Calculated properties

Formula	Space group	System	Theory	Result
Ge2Cd2SeTe3	Pmmm	-	PET-OMat-S (machine-learned potential)	lowest optical phonon at the zone centre (negative if imaginary) -116.9 cm⁻¹
YSc2InN4	P4mm	-2.25% biaxial strain in the (001) plane, other dimensions held	PET-MAD-S 1.6 (machine-learned potential)	lowest optical phonon at the zone centre (negative if imaginary) 118.7 cm⁻¹
LuGa2AlO6	R3	-	DFT-PBE	lowest optical phonon at the zone centre (negative if imaginary) 134.4 cm⁻¹; mean electronic relative permittivity 4.127; long-wavelength refractive index (mean over directions) 2.031; birefringence (extraordinary less ordinary index) -0.032
double perovskite Cs2CuBiCl6	-	at 2 GPa	DFT-PBEsol	lowest optical phonon at the zone centre (negative if imaginary) 42.61 cm⁻¹
LaPIn2O6	P-3m1	-	MACE-MPA-0+D3(BJ) (machine-learned potential)	lowest optical phonon at the zone centre (negative if imaginary) -456.7 cm⁻¹
trisodium phosphide (Na3P)	Fm-3m	-	DFT-r2SCAN	lowest optical phonon at the zone centre (negative if imaginary) 116.8 cm⁻¹
TiWSi4	Amm2	-	PET-MAD-S 1.6 (machine-learned potential)	lowest optical phonon at the zone centre (negative if imaginary) 140.3 cm⁻¹
MoSeTe	R3m	+2.4% biaxial strain in the (0001) plane, other dimensions held	PET-OMat-S+D3(BJ) (machine-learned potential)	lowest optical phonon at the zone centre (negative if imaginary) 140.6 cm⁻¹